First-principles data

When Pt2Ca5As in Cmcm is calculated with r2SCAN, the density is 5.41 g/cm³, the cohesive energy is 4.04 eV/atom and the states at Fermi level is 0.341 per eV per atom.
We ran RPBE on BiCuLaSb (0 0 1) in P4/nmm and found that its adsorption energy of H by RPBE is -0.09 eV, its adsorption energy of CH3 by RPBE is 0.65 eV and its adsorption energy of H less that of CH3 by RPBE is -0.75 eV.